Computed values

SiF2 adsorbed on Si-terminated Mo5Si3(110) was studied in optB88-vdW//rev-vdW-DF2 (remark: the same calculation in rev-vdW-DF2 missed its lab check on binding energies), where its ΔG of adsorption at 200 °C and a pressure of 10 Pa, harmonic adsorbate model equals -0.92 eV, its ΔG of adsorption at 300 °C and a pressure of 10 Pa, harmonic adsorbate model equals -0.67 eV and its ΔG of adsorption at 400 °C and a pressure of 10 Pa, harmonic adsorbate model equals -0.42 eV.

Within DD-RSH-CAM, Ge_P in GaP (remark: this method missed its lab check) is found to have a transition level ε(0/+) measured from the VBM of 0.20 eV, a transition level ε(0/+) measured down from the CBM of 2.11 eV, a transition level ε(-/0) measured from the VBM of 0.51 eV and a transition level ε(-/0) measured down from the CBM of 1.80 eV. Measurements on GaP (F-43m) find a defect level below the conduction band of 0.204 eV (for Ge, donor). Measurements on GaP (zincblende, F-43m) find a defect level above the valence band of 0.265 eV (for Ge, shallow acceptor, P site) and a defect level above the valence band of 0.265 eV (for Ge, acceptor, P site).

Within r²SCAN with HSE06 band edges, Ta on Zr's site in HfZrO4 (P-1) (an ordered alloy) (remark: this method missed its lab check) is found to have an upper limit of the stable charge-state range of 1 e and a q_min (lowest stable charge state) of -1 e.

Within harmonic transition-state theory on RPBE//rev-vdW-DF2, MoO(NH2)Cl2* dissociation to MoO(NH)Cl2* and H* on the Mo/N termination of β-Mo2N(001) is found to have a log10 of the rate constant of the forward reaction in s⁻¹ at 200 °C of -0.1, a log10 of the rate constant of the forward reaction in s⁻¹ at 300 °C of 2.3, a log10 of the rate constant of the forward reaction in s⁻¹ at 400 °C of 3.9 and a log10 of the backward rate constant in site⁻¹ s⁻¹ at 300 °C and unit coverages of 2.1.

Within PBE0-D3(BJ)//ωB97X-D3(BJ), the gas-phase dissociative electron attachment e⁻ + InMe(acac) → In(acac) + CH3⁻ (acac: acetylacetonato) (remark: not checked against measurements) is found to have a thermodynamic threshold energy at 0 K of 0.81 eV.

Within PBEsol, the band of the wag of SiH2 bonded to Ge and Si (one mode per cell) at the reacting site after the step Si2H6(g) → Si2H5* + H* (at the two atoms of one dimer (bare Si and bare Ge)) on (2×1) Si(001) with H termination everywhere else (cell covering 2.4 square nanometres) (remark: not checked against measurements; the product may have lower forms) is found to have an infrared intensity per cell for polarization perpendicular to the surface of 39 km/mol.

a ferroelectric Pca2_1 Hf0.5Zr0.5O2(001) film sandwiched between W(110) electrodes under short-circuit conditions (8 cation planes thick, ordered alloy, bcc W strained to fit the film, abrupt single-domain model, polarization counted from cubic fluorite, with 1 O removed for each outermost cation at its top interface, polarized toward the top interface, at the interface that the polarization points toward) was studied in r²SCAN+rVV10 (remark: not checked against measurements; the film reconstructed here), where its areal density of contacts between zirconium in the film and tungsten in the electrode equals 17.7 per nm², its minimum d(Zr–W) across the interface (film Zr, electrode W) equals 2.70 Å, its mean contact distance d(Zr_film–W_electrode) equals 3.28 Å, its areal density of contacts between hafnium in the film and tungsten in the electrode equals 17.7 per nm², its minimum d(Hf–W) across the interface (film Hf, electrode W) equals 2.72 Å and its mean contact distance d(Hf_film–W_electrode) equals 3.30 Å.

gaseous CF3CCCF2CF2 was studied in ωB97M-V//ωB97X-D3(BJ) (remark: not checked against measurements), where its AIE equals 8.85 eV.

Within ωB97M-V//ωB97X-D3(BJ), the insertion channel of the gas-phase SiH2 + Si(CH3)4 reaction leading to CH3SiH2Si(CH3)2CH3 (remark: this method missed its lab check on activation energies) is found to have an activation enthalpy ΔH‡ at 298 K for the singlet pathway from isolated reactants of 43.4 kJ mol⁻¹.

scandium-doped wurtzite GaN (25% of cation sites) ((0001) film, -1% biaxial strain, Ga36Sc12N48 SQS cell, homogeneous polarization switching via the h-BN-like structure) was studied in PBEsol (remark: the same calculation in r2SCAN+rVV10 missed its lab check; real films switch at far lower fields), where its intrinsic coercive field from max. dE/dP along the path, forward switching equals 32.8 MV/cm and its intrinsic coercive field from max. dE/dP along the path, backward switching equals 33.0 MV/cm.

dissociative electron ionisation of isolated SiH2(C2H4) (products: SiH2, C2H4⁺, 2 e⁻) was studied in CCSD(T)//ωB97X-D3(BJ) (remark: not checked against measurements), where its thermodynamic threshold energy at 0 K equals 12.32 eV.

SiH3(NiPr2) adsorbed on hydroxylated monoclinic ZrO2(-111) with 4.5 × 10¹⁴ bridging OH per cm² (associative (non-dissociative) adsorption at 0.75 nm⁻²) was studied in r²SCAN+rVV10 (remark: a bond of the surface opens), where its minimum H-Zr distance between adsorbate H and surface Zr equals 1.94 Å, its minimum Si-O distance between adsorbate Si and surface O equals 1.81 Å, its largest change in Si-H bond length on adsorption equals 0.260 Å, its largest change in Si-N bond length on adsorption equals 0.062 Å and its largest change in C-C bond length on adsorption equals 0.011 Å.

A free-standing (112) slab, 0.46 nm thick, of Al3Ti (No. 139) (D022 structure, 2 atomic layers) was studied in RPBE on rescaled r²SCAN geometries (remark: functionals differ widely on its moments), where its largest atomic moment, m_max equals 0.00 μ_B.

Within r²SCAN+rVV10, the etch reaction MgCl2(s) + CH3CN(g) → MgCl2(CH3CN)(g) of solid MgCl2 (R-3m) is found to have an energy of the overall reaction per atom removed of 1.57 eV.

Within r2SCAN, a Zn atom (bonded to 4 O; 2.38 Å from the defect) at interstitial H (charge -1; as a hydroxyl; nearest metals Zn at 2.4 Å, In at 2.6 Å, In at 2.6 Å, In at 2.9 Å and Zn at 3.2 Å) in amorphous InGaZnO4 of low density (4.75 g/cm³) (remark: such values missed their lab check; a learned potential made the glass; it may ionize in a larger cell; metals trap two of the electrons, and in HSE06 such forms are almost never as stable as charge +1) is found to have a QCC C_Q for Zn-67 of 18.6 MHz and an EFG tensor asymmetry of 0.79.

Within r²SCAN+rVV10, rutile TiO2 with 2 Al for Ti and 1 O vacancy in 16 formula units (lowest arrangement found, (110) film at -2% biaxial strain, space group Fmm2, the ideal rutile cell's axes a ≤ b) (remark: not checked against measurements; the rutile cell can't hold a distortion that may lower it; for one orientation of the dopants; undoped rutile TiO2 comes out much too soft; includes local shifts around the defects) is found to have a mean polar displacement Δ_Ti along a of 0.007 Å, an average polar displacement of Ti along b of 0.007 Å and a mean Ti polar displacement along the c axis of 0.000 Å.

Within LDA, La,Al-codoped polar orthorhombic (Pca2_1) HfO2 with La on 3.12% and Al on 3.12% of the cation sites and compensating vacancies on 1.56% of the O sites (fully relaxed Hf30LaAlO63 supercell, one special quasi-random structure) (remark: not checked against measurements) is found to have a polycrystalline bulk modulus in the Hill approximation of 205 GPa and a VRH shear modulus of 109 GPa.

The reaction O-H* + Ru(EtCp)2 → O-Ru(EtCp)* + EtCpH (Ru(EtCp)2 = bis(ethylcyclopentadienyl)ruthenium) at a full inhibitor layer of aniline (bound by aniline + OH* → C6H6N* + H2O; 4.2 per nm²), less one molecule per cell, on amorphous HfO2 with 6.7 OH per 100 Å² of surface (1.19 nm² supercell, gas pressure 10 Pa) was studied in transition-state theory on rev-vdW-DF2//r²SCAN+rVV10 (remark: not checked against measurements; no saddle was found; one patch of a glass that a learned potential made; the products lie above the transition state; with estimated vibrations), where its log10 of the reaction probability per surface collision at 250 °C equals -16.5.

the gas-phase reaction TiF(OH)3 → Ti(OH)3 + F was studied in PBE0-D3(BJ), where its bond dissociation enthalpy, ΔH_298 equals 550.7 kJ mol⁻¹ and its reaction entropy ΔSr (298 K, 1 bar) equals 141 J/(mol K).

Within HSE06, a Si dangling bond (backed by three Si) near the interface of ZrO2/SiO2 on Si(001) (0.6 Å into the Si from interface 1, the upper (001) face of Si against SiO2, Fermi level at the VBM of Si, against H2 molecules) (remark: one site in one model; not checked against measurements) is found to have an E_form(q = +1) with respect to the H-passivated site of 1.19 eV, an E_form(q = 0) with respect to the H-passivated site of 1.18 eV and an E_form(q = -1) with respect to the H-passivated site of 2.00 eV.

the reaction O2* → 2 O* on Si-terminated tetragonal MoSi2(112) precovered with 7.3 O per nm² (1.24 nm² cell) was studied in optB88-vdW//rev-vdW-DF2 (remark: the same calculation in rev-vdW-DF2 missed its lab check on clean surfaces' barriers; the surface itself rearranges; the layer rearranges into a lower form than its reference; an adsorbed state may be short-lived; it may split as it lands; the layer has a lower arrangement that the search missed; counts from the reactant's rearranged layer; the top may be too high, as its layer is in a higher form than the reactant's; may include a further rebuilding of the surface), where its Ea from the adsorbed reactant equals 0.50 eV.

The reaction O-H* + SiMe3(OMe) → O-SiMe3* + MeOH (SiMe3(OMe) = methoxytrimethylsilane) on amorphous SiO2 with 4.1 OH per 100 Å² of surface (cell footprint 1.45 nm²) was studied in HSE06-D3(BJ)//r²SCAN+rVV10 (remark: not checked against measurements; one patch of a glass that a learned potential made; the slab has a lower form), where its energy change of reaction from isolated reactants to adsorbed products equals -0.93 eV, its E(separated products) − E(separated reactants) equals -0.50 eV and its gaseous product desorption energy equals 0.43 eV.

the gas-phase abstraction Al(CH3)2Cl + H → Al(CH3)2 + HCl was studied in CCSD(T)//ωB97X-D3(BJ), where its ΔH of reaction at 298 K equals 83.4 kJ mol⁻¹.

the aqueous cleavage of the Ga-O bond of Ga(OH)2(H2O)-OZn(OH)(H2O)2 (a cluster model of an oxide of In, Ga, Zn or Sn, such as IGZO or ITO) by H2O2 (keeping its O-O bond) (3 further explicit waters, etchant at 1 mol/L, a path on which the metal first binds the new group) was studied in PBE0-D3(BJ)/SMD//B3LYP-D4 (remark: this method missed its lab check; the change with temperature is unreliable; the metal has fewer neighbors than in many solids, so may react far more easily than its film; the metal may hold too few waters; ωB97M-V's barriers on metals are below measured ones; forms with a further bridge, which can be much lower, were left out), where its log10 of the Eyring rate constant per bond (s⁻¹) at 80 °C and 1 M etchant equals 4.8.

Within LAK on r²SCAN geometries, an O atom (bonded to 1 Ga and 2 Zn at 1.83 to 1.98 Å) (the higher in coupling of 2 such) in amorphous Ga-Zn oxide (Ga:Zn = 1:5) (defect-free, quenched sample 2) (remark: such values missed their lab check; a learned potential made the glass) is found to have a ¹⁷O quadrupole coupling C_Q (eQV_zz/h) of 3.80 MHz.

heavily tellurium-doped 3C-SiC (F-43m, doping concentration 1.5×10²¹ cm⁻³, 3.12% C-site substitution) (periodically repeated neutral dopants, lattice constants fixed at the undoped r2SCAN values, no SOC) was studied in HSE06 on r²SCAN geometries (remark: not checked against measurements; the mass is rough, as the band is strongly mixed), where its band velocity renormalization v/v_undoped at the Fermi surface (corrected for Brillouin-zone folding) equals 1.04.

Within r²SCAN ΔSCF, a random atom in amorphous In-Ga-Zn oxide (In:Ga:Zn = 2:1:2) (defect-free) (remark: not checked against measurements; a learned potential made the glass) is found to have a XPS binding-energy shift of Zn 2p from the zinc average in the defect-free film (lowest value among 8 sites) of -0.23 eV, a Zn 2p core-level binding energy shift relative to the Zn average in the defect-free film (maximum over 8 sites) of 0.40 eV, a 1σ of the Zn 2p CLS (N = 8 sites) of 0.21 eV, an average Zn 2p chemical shift for zinc bonded to 4 O (5 sites, relative to the mean zinc binding energy in the defect-free film) of 0.02 eV and an average Zn 2p chemical shift for zinc bonded to 5 O (3 sites, relative to the mean zinc binding energy in the defect-free film) of 0.03 eV.

Within LDA, polar orthorhombic (Pca21) HfO2 with Gd on 12.5% of the cation sites, Si on 6.25% of the cation sites and compensating vacancies on 3.12% of the O sites (stress-free, one quasi-random Hf26Gd4Si2O62 cell, single domain, axis 1 the long one and 3 along the polarization as counted from fluorite) (remark: not checked against measurements; the polar phase is strongly distorted) is found to have a C11 of 272 GPa, a C22 of 357 GPa, a C33 of 339 GPa, a C23 of 112 GPa, a C13 of 86 GPa and a C12 of 103 GPa.

Within r2SCAN, an O atom (bonded to 1 In, 1 Ga and 2 Zn; 3.09 Å from the defect) at an O vacancy (charge 0; the missing O was bonded to 1 Ga and 2 Zn; nearest metals Zn at 1.6 Å, Ga at 1.6 Å, Zn at 2.2 Å, Zn at 2.6 Å and Ga at 3.3 Å) in amorphous 1:3:6 indium-gallium-zinc oxide (remark: such values missed their lab check; a learned potential made the glass) is found to have a ¹⁷O quadrupole coupling C_Q (eQV_zz/h) of -2.57 MHz and an EFG tensor asymmetry of 0.36.

Within HSE06 + Boltzmann transport with a constant mean free path, Lu3Ni8Al (P63/mmc) (r2SCAN structure) (remark: not checked against measurements) is found to have a transverse orbital magnetoresistance Δρ/ρ at Bλ = 100 T nm (averaged over three axes) of 4.8 %, a transverse orbital magnetoresistance Δρ/ρ at Bλ = 1000 T nm (averaged over three axes) of 96 %, a three-axis-averaged longitudinal orbital magnetoresistance at Bλ = 100 T·nm of 2.3 % and a three-axis-averaged longitudinal orbital magnetoresistance at Bλ = 1000 T·nm of 35 %.

Within r2SCAN, an In atom (bonded to 7 O; 2.96 Å from the defect) at interstitial H (charge -1; as a hydroxyl; nearest metals Zn at 2.3 Å, In at 2.6 Å, In at 2.7 Å, In at 3.0 Å and In at 3.0 Å) in amorphous 2:1:1 indium-gallium-zinc oxide (remark: not checked against measurements; a learned potential made the glass; it may ionize in a larger cell; metals trap two of the electrons, and in HSE06 such forms are almost never as stable as charge +1; without the cell's charged background, about 0.2 eV higher per unit of positive charge; with the core hole its sign may differ) is found to have an initial-state ΔBE(In 1s) vs. the In mean in the defect-free film of 0.12 eV and an initial-state indium 1s core-electron binding energy minus that of the same atom without the defect of 0.34 eV.

GaN (wurtzite), Mg content 25% and Ta content 12.5% of cation sites (fully relaxed Ga30Mg12Ta6N48 supercell, one special quasi-random structure) was studied in r²SCAN+rVV10, where its effective coordination number of Ga equals 3.9, its d_mean(Ga), bond length equals 1.951 Å, its effective coordination number of Ta equals 4.0, its d_mean(Ta), bond length equals 1.948 Å, its effective coordination number of Mg equals 3.9 and its d_mean(Mg), bond length equals 2.048 Å.